Computed values

Within DFT-r2SCAN, rhombohedral LiBiO₃ (lithium bismuthate) [R3c] is found to have a density ρ of 7.58 g/cm³, an E_hull (compound itself excluded from the hull) of 9 meV/atom and a cohesive energy of 3.81 eV per atom.